First-principles data

30 nm of Ge with 1×10²⁰ cm⁻³ Ga on 1×10¹⁷ cm⁻³ P, after 55 s at 680 °C; r²SCAN solubilities by mass action, with pair-diffusion equations; active surface doping concentration 10.0 10¹⁹ cm⁻³